DFT results

When CoCu (No. 164) is calculated with PBEsol+DMFT, the largest lasting moment of a d shell in the paramagnet is 0.755 μB, the largest instantaneous moment of a d shell is 1.603 μB and the mass enhancement of the quasiparticles is 2.080.
When W3CrB4 (No. 44) is calculated with PBEsol+DMFT, the largest lasting moment of a d shell in the paramagnet is 0.508 μB, the largest instantaneous moment of a d shell is 1.967 μB and the mass enhancement of the quasiparticles is 1.228.
When FePb2SeTe2 (No. 12) is calculated with PBEsol+DMFT, the largest lasting moment of a d shell in the paramagnet is 2.833 μB and the largest instantaneous moment of a d shell is 2.972 μB.
We ran PBEsol+DMFT on MnNi5Fe2 (No. 139) (-1% equibiaxial strain in (001)) and found that its largest lasting moment of a d shell in the paramagnet is 3.336 μB and its largest instantaneous moment of a d shell is 3.536 μB.